Computed values

crystal  symmetry  case  functional  change of the net moment by a vacancy [μB]
NbIr2  I41/amd  neutral Ir vacancy  r2SCAN  0.00